Computed values

[r2SCAN] Au2 Cu3 In2 Ni1 (Amm2, orthorhombic): bulk modulus = 133 GPa
[MACE-MPA-0+D3(BJ) (machine-learned potential)] Ge1 Hg3 O4 (P1, triclinic): bulk modulus = 30 GPa
[r2SCAN] C2 Ru1 Sc1 (P4/nmm, tetragonal), keeping the ScFeC2 lattice: bulk modulus = 337 GPa
[PET-OMAD-S (machine-learned potential)] ordered SrInAs0.25P0.75 (Pm, monoclinic): bulk modulus = 44 GPa
[MACE-MPA-0 (machine-learned potential)] Cu1 Mo1 Ta6 W4 (Imm2, orthorhombic): bulk modulus = 271 GPa
[CHGNet 0.3.0 (machine-learned potential)] O4 Ti1 V1 (C2/m, monoclinic): bulk modulus = 135 GPa
[PET-OMat-S (machine-learned potential)] Mn1 Ru3 Sc2 (P-3m1, trigonal): bulk modulus = 156 GPa
[PET-OMat-S (machine-learned potential)] Fe9Al2Ge (P-3m1): bulk modulus = 135 GPa
[SevenNet-l3i5 (machine-learned potential)] HgInSbSe (R3m), on the lattice of CdInSbSe: bulk modulus = 41 GPa
[PBEsol] Mo5 Ti3 (Im-3m, cubic): bulk modulus = 209 GPa
[PBEsol] CoGeO3 (R32): bulk modulus = 214 GPa
[PBEsol] Co1 Mn1 Zn2 (I4/mmm, tetragonal), 3 GPa: bulk modulus = 161 GPa
[HSE06] ordered Si0.5Ge0.5O2 (I-4, tetragonal): bulk modulus = 27 GPa
[r2SCAN] BaInTe2F (P4/mmm): bulk modulus = 46 GPa
[PBEsol] Ti2TaAl (P4/mmm): bulk modulus = 134 GPa
[r2SCAN] As1 Ca1 P2 (P-1, triclinic): bulk modulus = 53 GPa
[r2SCAN] W2 Zr3 (I4/mmm, tetragonal), keeping the Ta3W2 lattice: bulk modulus = 215 GPa
[r2SCAN] Ag4 Bi3 Ca4 Sb1 (I4mm, tetragonal): bulk modulus = 48 GPa
[PBEsol] Cu1 Sc1 Ti1 (Cmmm, orthorhombic): bulk modulus = 100 GPa
[PET-OMAD-S (machine-learned potential)] Ge5 Si7 (Cm, monoclinic): bulk modulus = 92 GPa
[MACE-MPA-0 (machine-learned potential)] NaCdI3 (R-3): bulk modulus = 17 GPa
[SevenNet-l3i5 (machine-learned potential)] Cr1 Pd9 Ta2 (P4/mmm, tetragonal): bulk modulus = 164 GPa
[r2SCAN] ordered K0.5Rb2.5AgBr2 (C2/m, monoclinic): bulk modulus = 12 GPa
[PET-OMAD-S (machine-learned potential)] ordered SnCdSe0.5Te1.5 (R-3m, rhombohedral): bulk modulus = 50 GPa